* an O vacancy with added N near the interface of amorphous Al2O3 on amorphous InGa3Zn2O8, 1.2 Å into the amorphous Al2O3 from interface 1: HISS (remark: one site in one model; shallow levels aren't counted; includes a wider rearrangement of the stack; a charge that is stable in HSE06 wasn't tried in r2SCAN) stable charge state at the a-InGa3Zn2O8 VBM 3 e, defect charge state with the Fermi level at the conduction band edge of amorphous InGa3Zn2O8 -1 e
* V_O near the a-HfO2/a-InGa3Zn2O8 interface, d_int = 0.7 Å (in a-InGa3Zn2O8, from interface #1): HISS (remark: one site in one model; shallow levels aren't counted; a nearby site is lower; a lower state of another sort isn't counted; a lower structure may be missing) stable charge state at the a-InGa3Zn2O8 VBM 2 e, defect charge state with the Fermi level at the conduction band edge of amorphous InGa3Zn2O8 0.00 e